Calculated properties

* clean (0001) facet of Ru, reaction Ta(NMe2)5 → C10H29N5Ta* + H* (by C-H scission; Ta(NMe2)5 = pentakis(dimethylamido)tantalum) at a full inhibitor layer of aniline (bound by aniline → C6H6N* + ½ H2; 1.9 per nm²), 10 Pa gas pressure, 1.57 nm² cell: transition-state theory on r2SCAN+rVV10 (remark: not checked against measurements; with estimated vibrations) Arrhenius activation energy of the reaction from the adsorbed state (250 °C) 0.52 eV, log10 of the prefactor of the reaction from the adsorbed state in s⁻¹ (250 °C) 9.6, log10 of the rate constant of the reaction from the adsorbed state in s⁻¹ (250 °C) 4.6, log10 of the reaction probability per collision (250 °C) -5.1
* amorphous In2O3, O atom (bonded to 3 In at 2.04 to 2.10 Å) (the 3rd highest in coupling of 3 such), defect-free, quenched sample 1: r2SCAN meta-GGA (remark: such values missed their lab check; a learned potential made the glass) quadrupole coupling C_Q of ¹⁷O 3.55 MHz, field-gradient asymmetry η 0.15
* hafnium lead carbide MAX phase, r²SCAN geometry: LAK + Boltzmann transport with a constant mean free path (remark: not checked against measurements) transverse orbital magnetoresistance Δρ/ρ (averaged over three axes, with field times mean free path at 100 T nm) 1.6 %, transverse orbital magnetoresistance Δρ/ρ (averaged over three axes, with field times mean free path at 1000 T nm) 42 %, longitudinal orbital magnetoresistance Δρ/ρ (averaged over three axes, with field times mean free path at 100 T nm) 0.83 %, longitudinal orbital magnetoresistance Δρ/ρ (averaged over three axes, with field times mean free path at 1000 T nm) 13 %
* H_i in a-In-Ga-Zn-O (In:Ga:Zn = 5:1:6), model 5 (162 atoms/cell), Fermi level at E_C, reservoir ½H₂: HSE06 hybrid DFT (remark: a learned potential made the glass; the activation energy is too high, to judge by measurements) lowest formation energy plus long-range migration barrier (charge +1) -0.02 eV
* gas-phase reaction MoOF → MoO + F: ωB97M(2)//PBE0-D3(BJ) reaction enthalpy at 298 K 591.9 kJ/mol
* 4H-carborundum in P6₃mc, Hᵢ-Al_Si pair, ground-state structure at each charge state q: r2SCAN meta-GGA (remark: the pair may not be bound; not checked against measurements) relaxation volume (charge -2, Fermi level at the valence band top) 6.6 Å³, relaxation volume (charge -2, Fermi level at the conduction band bottom) 5.9 Å³, slope of the formation energy with tensile biaxial strain in the (001) plane (charge -2, Fermi level at the valence band top) -84 meV/%, slope of the formation energy with tensile strain under uniaxial stress along [100] (charge -2, Fermi level at the valence band top, minimum over orientations) -39 meV/%, slope of the formation energy with tensile strain under uniaxial stress along [100] (charge -2, Fermi level at the valence band top, maximum over orientations) -31 meV/%
* methanol adsorbed on clean Ti(0001), coverage 0.84 per nm², reacted: split into CH3O (on Ti) and H (on Ti), 1 O-H bond opened: RPBE (remark: the same calculation in r2SCAN+rVV10 missed its lab check; the slab's magnetism is unchecked; other products may be lower) reactive adsorption energy from the gas (negative if exothermic) -3.02 eV
* CdI2-type nickel ditelluride, r²SCAN geometry: r2SCAN with spin–orbit coupling (remark: without dispersion, so weakly bound layers or chains may lie too far apart) mean Fermi velocity 6.31 ×10⁵ m/s
* one Sr atom on free-standing graphene with a trivacancy, at the transition state for passing through: r2SCAN+rVV10 (remark: the saddle is unconfirmed) distance from the sheet's mid-plane 0.21 Å, Bader charge of Sr 1.43 e, Hirshfeld moment of Sr 0.10 μB, net spin moment 2 μB, shortest Sr-C distance 2.21 Å, deformation energy of the sheet 2.80 eV
* hydroxylated m-ZrO₂(1̄11) with 4.5 bridging OH/nm², reaction O-H* + HfCp2Cl2 → O-Hf(C5H5)Cl2* + CpH (HfCp2Cl2 = dichlorobis(cyclopentadienyl)hafnium), 10 Pa gas pressure, 1.33 nm² cell: transition-state theory on rev-vdW-DF2//r2SCAN+rVV10 (remark: this method missed its lab check on sticking probabilities; a higher saddle may lie on the way; a lower path may exist; includes a rearrangement of the surface; other bonds change too; with estimated vibrations) log10 of the net rate per site in s⁻¹, ignoring competing reactions (150 °C) -1.2, log10 of the net rate per site in s⁻¹, ignoring competing reactions (250 °C) -0.7, log10 of the net rate per site in s⁻¹, ignoring competing reactions (350 °C) -0.9, log10 of the net rate per site in s⁻¹, ignoring competing reactions (450 °C) -1.0
* elemental silicon-I, point defect Nbᵢ, charge +1, spin 1, about C3v symmetry, nucleus: Nb with 10 Si at 2.44 to 2.81 Å, part of the defect and with the most spin: DD-PBE0 on HSE06 geometries (remark: sensitive to the k-mesh) net spin on the atom (in its Voronoi cell) 0.693 electrons
* La3Pt4 in R-3, r2SCAN structure: HSE06 + Boltzmann transport with a constant relaxation time (remark: the same calculation in r2SCAN missed its lab check on Hall coefficients for a constant mean free path; the mean Hall coefficient's sign depends on the scattering that is assumed) ordinary weak-field Hall coefficient at 295 K (negative if electron-like) (field along a) 1.50 ×10⁻¹⁰ m³/C, ordinary weak-field Hall coefficient at 295 K (negative if electron-like) (field along c) 10.4 ×10⁻¹⁰ m³/C, ordinary weak-field Hall coefficient at 295 K (negative if electron-like) (averaged over directions) 4.46 ×10⁻¹⁰ m³/C
* cubic gallium monophosphide, Zn_Ga-O_P pair, total spin moment of 1 μB in the -1 charge state and 0 μB in the -2 charge state: HSE06 + one-dimensional multiphonon theory (remark: one charge is never the lowest (negative U); the pair isn't bound at some charges; one vibration describes it poorly; from an extrapolated curve; other routes probably dominate; such values missed their lab check badly, and real capture can be far faster) direct multiphonon capture cross-section at 300 K (hole capture at charge -2) 7.2e-19 cm², direct multiphonon capture cross-section at 150 K (hole capture at charge -2) 2.3e-20 cm², direct multiphonon capture cross-section at 450 K (hole capture at charge -2) 6.8e-18 cm², direct multiphonon capture coefficient at 300 K (hole capture at charge -2) 1e-11 cm³/s, activation energy of the capture cross-section near 300 K (hole capture at charge -2) 0.15 eV
* m-HfO₂ (P21/c), no applied stress or strain: DFT (PBEsol) mean static permittivity (at fixed strain) 18.2, lowest principal static permittivity (at fixed strain) 14.9, middle principal static permittivity (at fixed strain) 18.8, highest principal static permittivity (at fixed strain) 21.0
* the gas-phase reaction Si(iPr)(NMe2)3 → SiH(NMe2)3 + propene: r2SCAN-D4//PBE0-D3(BJ) (remark: not checked against measurements) activation enthalpy at 298 K (one step) 334.5 kJ/mol
* the reaction Si(CH3)3* → Si(CH3)2* + CH3* on Ir(111): rev-vdW-DF2 (remark: this method missed its lab check) activation barrier from the adsorbed reactant 0.27 eV
* amorphous SiO2 with 4.1 Si-CH3 per nm², etch step (*O)3Si(CH3) + HF(g) + NH3(g) → (*O)2SiF(CH3) + *OH + NH3(g) (HF breaking the Si-O back bond, with NH3 as the proton's relay), at the Si that starts bonded to O at 1.61, O at 1.64, O at 1.66 and C at 1.84 Å, whose 1.66 Å bond breaks, 1.45 nm² cell: HSE06-D3(BJ)//r2SCAN+rVV10 (remark: may include the release of crowding strain; one patch of a glass that a learned potential made; one site of one small amorphous model) theoretical gap of the thin slab with its surface states (after the step, with any gaseous product gone) 6.69 eV, highest occupied level of the slab (after the step, with any gaseous product gone, relative to vacuum) -7.77 eV, lowest unoccupied level of the slab (after the step, with any gaseous product gone, relative to vacuum) -1.08 eV
* GaN(0001), with H on three in four of the top Ga atoms, surface Ga atom (bonded to H and 3 N; level with the surface's top heavy atom; one of 9 alike): r2SCAN ΔSCF on r2SCAN+rVV10 geometries (remark: its lab check passed, but had no case like this; the slab has an unscreened polarization field; the slab's own field lowers the top's lines by roughly 0.2 eV against the substrate's) core-level Ga 2p3/2 binding-energy shift (relative to the substrate's own line) -0.33 eV, initial-state part of the Ga 2p3/2 shift (relative to the substrate's own line) -0.45 eV
* amorphous Si₃N₄ with areal densities of 4.3 × 10¹⁴ NH₂/cm² and 4.3 × 10¹⁴ NH/cm², C atom (bonded to 2 H, C and Al; one of 3 alike) of intact adsorbed AlEt3, surface coverage 0.86 nm⁻²: PBEsol ΔSCF on r2SCAN+rVV10 geometries (remark: not checked against measurements; one small patch, and a learned potential made the glass; the surface is metastable, as it has a lower form) core-level C 1s binding-energy shift (relative to C bonded to 2 H, C and Al in gaseous AlEt3) -2.48 eV
* OH-terminated amorphous Al₂O₃ (7.2 OH nm⁻²), Cl atom (bonded to Mo; accepting 2 H bonds from O; one of 4 alike) of intact adsorbed MoOCl4, surface coverage 0.90 nm⁻²: HSE06 ΔSCF on r2SCAN+rVV10 geometries (remark: not checked against measurements; one small patch, and a learned potential made the glass; the surface is metastable, as it has a lower form; less sure, as electrons probably drifted into a level that the hole pulls down) core-level Cl 2p3/2 binding-energy shift (relative to Cl bonded to Mo in gaseous MoOCl4) -1.58 eV
* TiN(001)–monoclinic HfO₂(010)–TiN(001) sandwich structure, Ti atom (bonded to 5 N at 2.05 to 2.15 Å and 1 O at 2.16 Å; bonded to the added O; in the electrode's outer plane) at interstitial O (2.1 Å into the monoclinic HfO2(010) from the electrode's outer plane) in a stack: LAK ΔSCF on r2SCAN geometries (remark: atoms' shifts narrowly missed their lab check; one small model of the interface; the stack has a lower, rebuilt form; includes a wider rearrangement of the stack; atoms move off their sites) core-level Ti 2p3/2 binding energy (from the Fermi level, calibrated to one measured line) 455.07 eV, core-level Ti 2p binding-energy shift (relative to the mean line inside the electrode without the defect) 0.10 eV
* low-density a-InGaZnO₄ model with ρ = 5.53 g·cm⁻³, O atom (bonded to 2 Ga and 1 Zn at 1.81 to 2.01 Å), undefected host, quenched structure no. 6: LAK on r2SCAN geometries (remark: such values missed their lab check; a learned potential made the glass) quadrupole coupling C_Q of ¹⁷O 4.48 MHz
* gas-phase reaction [Li(NH2)]2 → 2 Li(NH2): ωB97M-V//PBE0-D3(BJ) (remark: not checked against measurements) dissociation enthalpy at 298 K 253.5 kJ/mol, Gibbs energy of reaction at 298 K and 1 bar 206 kJ/mol, Gibbs energy of reaction at 500 K and 1 bar 174 kJ/mol, Gibbs energy of reaction at 700 K and 1 bar 143 kJ/mol
* the reaction CH3CH2CH3* → CH3CHCH3* + H* on Mo/Si-terminated tetragonal MoSi2(110): harmonic transition-state theory on rev-vdW-DF2 (remark: this method missed its lab check on barriers) log10 of the forward rate constant in s⁻¹ (200 °C) 2.7, log10 of the forward rate constant in s⁻¹ (300 °C) 4.3, log10 of the forward rate constant in s⁻¹ (400 °C) 5.5, log10 of the backward rate constant in s⁻¹ (300 °C, per site at unit coverages) 7.8, log10 of the reaction probability per collision from the gas (300 °C) -6.9
* YMgTl in P-62m, r2SCAN structure: r2SCAN meta-GGA product ρλ of resistivity and mean free path (constant mean free path, along a) 191 ×10⁻¹⁶ Ω m², product ρλ of resistivity and mean free path (constant mean free path, along c) 67.3 ×10⁻¹⁶ Ω m², product ρλ of resistivity and mean free path (constant mean free path, from the conductivity's mean over directions) 118 ×10⁻¹⁶ Ω m²
* bare Cu(111), C atom (bonded to 3 H and C) of intact adsorbed acetic acid, coverage 1.14 per nm²: PBEsol ΔSCF on r2SCAN+rVV10 geometries (remark: the hole is probably overscreened in this small cell; a charge-transfer final state, so the main line may lie higher) core-level C 1s binding energy (from the Fermi level, calibrated to one measured line) 286.11 eV
* gas-phase dissociative electron attachment e⁻ + SiEtCl3 → SiEtCl2 + Cl⁻: B2GP-PLYP-D3(BJ)//ωB97X-D3(BJ) (remark: not checked against measurements) thermochemical threshold energy at 0 K 1.22 eV
* loss of one H atom from adsorbed BH₂Cl to the Mo(321) surface, leaving BHCl* and H*: r2SCAN+rVV10//rev-vdW-DF2 (remark: not checked against measurements) reaction energy (each species adsorbed separately) -0.34 eV
* one Cd atom on a substrate-free 1T-PtSe₂ single layer with an isolated Se vacancy in the upper atomic plane of Se, transition state for permeation through the layer: r2SCAN+rVV10 height above the sheet's mid-plane -0.59 Å, Bader charge of Cd 0.74 e, Hirshfeld moment of Cd 0.00 μB, net spin moment 0 μB, shortest Cd-Se distance 2.57 Å, shortest Cd-Pt distance 2.59 Å
* an adatom of O on free-standing monolayer 1T-SnS2: HSE06 hybrid DFT (remark: the defect holds the carrier little better than the perfect sheet does; the same atoms are lower as another defect; one charge is never the lowest in HSE06 (negative U); such values missed their lab check) transition level above valence band (+1/0) -0.33 eV, transition level below conduction band (+1/0) 2.86 eV, transition level relative to the vacuum level (+1/0) -7.77 eV
* an isolated pair of neutral Cr and Tl atoms, lowest electronic state found, spin-unrestricted: scalar-relativistic Hartree-Fock (remark: unlike r2SCAN's) net number of unpaired spins (0.6 Å apart) 3, net number of unpaired spins (0.7 Å apart) 3, net number of unpaired spins (0.8 Å apart) 3, net number of unpaired spins (0.9 Å apart) 3, net number of unpaired spins (1 Å apart) 3, net number of unpaired spins (1.2 Å apart) 7
* uncovered (111) face of rhodium, N atom (bonded to 2 C and Si, and to Rh of the surface; one of 2 alike) of intact adsorbed SiMe2(NMe2)2, surface coverage 1.01 nm⁻²: RPBE ΔSCF on r2SCAN+rVV10 geometries (remark: not checked against measurements) core-level N 1s binding-energy shift (relative to N bonded to 2 C and Si in gaseous SiMe2(NMe2)2, after adding the adsorbate-free surface's work function) 0.99 eV